## Ga₃Cd₂P₃Se₂ in Imm2
r2SCAN+rVV10 results
density: 4.96 g/cm³
energy relative to competing phases: 51 meV atom⁻¹
atomisation energy per atom: 3.33 eV/atom

## calcium selenate in P2/c
r2SCAN meta-GGA results
density: 4.25 g/cm³
energy relative to competing phases: 287 meV atom⁻¹
atomisation energy per atom: 4.19 eV/atom
measured: CaSeO4 (tetragonal, I41/a): density 3.93 g/cm³